First-principles data

hydroxylated monoclinic ZrO2(-111), with 4.5 bridging OH per nm², surface Zr atom (bonded to 6 O, and to O of the adsorbate; 1.5 Å below the adsorbate-free surface's top heavy atom) beside intact adsorbed tBuCOOH, coverage 0.75 per nm² by HSE06 ΔSCF on r2SCAN+rVV10 geometries (remark: its lab check passed, but had no case like this; at best metastable, as a reacted form is lower; less sure for a transition metal in a compound) => EB(Zr 3d5/2) − EB(substrate Zr 3d5/2) -0.11 eV
initially bare Rh(111), after adsorbing 8.0 S per nm², reaction S(g) → S(surface), 0.75 nm² cell by r2SCAN+rVV10 (remark: this method missed its lab check; r2SCAN+rVV10's magnetism here may be an artefact) => average reaction energy from zero to this coverage -5.14 eV
NiF2(110), reaction Ni(C2H5)* + F* → Ni vacancy + NiF(C2H5)(g) at a top Ni atom (originally bonded to 5 F), 1.20 nm² cell by RPBE//r2SCAN+rVV10 (remark: not checked against measurements; another spin state is close in energy) => energy to desorb the etch product 1.62 eV
bare (0001)-oriented cobalt surface, O atom (bonded to N, and to Co of the surface) of intact adsorbed N2O, coverage 1.19 per nm² by r2SCAN+rVV10 (remark: at best metastable, as a reacted form is lower) => oxygen–nitrogen bond length 1.37 angstrom, r(O_ads–Co_surf) 1.86 angstrom, height relative to the topmost heavy atom of the surface before adsorption 2.0 angstrom
amorphous Ti60Al15N25 (a-Ti60Al15N25), melt-quenched by LDA on PBEsol geometries (remark: a learned potential made the glass) => density of states at the Fermi level 0.74 states/(eV atom)
interstitial O near the interface of SiO2 on Si3N4, 0.5 Å into the amorphous SiO2 from interface 2, bonded to 2 Si at charge +2, bonded to 2 Si at charge -2 by HSE06 hybrid DFT (remark: one site in one model; includes a wider rearrangement of the stack; the defect moves or rebonds away from this site; not converged with the cell's size; this method missed its lab check) => effective correlation energy U (negative for negative-U behavior), charge state +1 1.03 eV
GaN, tungsten at an interstitial site (W_i), charge 0, atom: Ga with 3 N at 1.90 to 2.43 Å and 1 W at 2.31 Å, 2.3 Å from the defect by PBEsol ΔSCF on r2SCAN geometries (remark: such values missed their lab check, which had only other elements; metastable, as the same atoms form a lower defect) => Ga 2p XPS chemical shift relative to the defect-free host -0.48 eV
bare NiSi(010), in the setting Pnma, whose b is the shortest axis, C atom (in C3H9Si; bonded to 3 H and Si; one of 3 alike) of reacted SiMe3(NHSiMe3) (split into C3H9Si (on Si) and C3H10NSi (on Si)), coverage 0.44 per nm² by PBEsol ΔSCF on r2SCAN+rVV10 geometries (remark: its lab check passed, but had no case like this; the thin slab distorts; the surface is metastable, as it has a lower form; other products may be lower) => C 1s core-level binding energy (CLBE, Fermi-level reference, aligned to one measured peak) 283.96 eV
monoclinic HfO2 [P2_1/c], complex of a lutetium-for-hafnium substitution and the oxygen vacancy (Lu_Hf–V_O), on the O site with 3 Hf neighbours at a mean 2.08 Å, net spin 1 μB at charge 0 and 0 μB at charge -1 by HISS (remark: such barriers missed their lab check, and real ones can be far lower) => electron capture barrier Eb (classical, CCD, initial charge state q = 0) 0.04 eV, activation barrier for capture of an electron at charge 0, Marcus model 0.03 eV
hydroxylated bixbyite In2O3(111), with 3.4 bridging OH per nm², O atom (in C2H6InO3; bonded to H and O; donating an H bond to O) of the adsorbed product of the step O-InMe2* + O3 → O-InMe(CH2-OOOH)* (earlier: InMe3 binds at O-H and loses Me as CH4), coverage 0.56 per nm² by HSE06 ΔSCF on r2SCAN+rVV10 geometries (remark: not checked against measurements; the product may have lower forms; less sure, as electrons probably drifted into a level that the hole pulls down) => O 1s binding energy shift relative to O bonded to O in gas-phase O3 -3.88 eV
alpha-quartz SiO2 [P3221], P on Si's site next to interstitial O, net spin 1 μB at charge 0 and 0 μB at charge -1, in a metastable form at charge 0 by r2SCAN meta-GGA (remark: from an extrapolated curve; such values missed their lab check) => Franck–Condon energy EFC in final charge state 0, from the ground-state geometry of initial charge state -1 1.69 eV
aqueous GaCl2(H2O)-OGa(OH)2(H2O) + HF2⁻ reaction (Ga–O cleavage, Ga2O3 cluster model), 3 further explicit waters, etchant at 1 mol/L, a path on which the metal first binds the new group by r2SCAN-D4/SMD//B3LYP-D4 (remark: this method missed its lab check; includes the metal's uptake of water; the metal may hold too few waters; forms with a further bridge, which can be much lower, were left out) => Gibbs free energy of the reactant complex relative to the separated reactants at 25 °C -21.2 kJ mol⁻¹, ΔG‡(TS1) vs. separated reactants (Ga–F formation, 25 °C) -4.0 kJ mol⁻¹, Gibbs free energy of the first intermediate (bond intact, new non-water ligand on the metal) relative to the separated reactants at 25 °C -34.2 kJ mol⁻¹, G_rel of the second TS (H transfer and Ga–F bond formation, 25 °C, zero at the isolated reactants) -14.8 kJ mol⁻¹, Gibbs free energy change at 25 °C from the separated reactants to the second intermediate, with the bond intact and a new non-water ligand on the metal center -42.3 kJ mol⁻¹, ΔG‡ for Ga-O bond cleavage via TS3 measured from the separated reactants at 25 °C -14.9 kJ mol⁻¹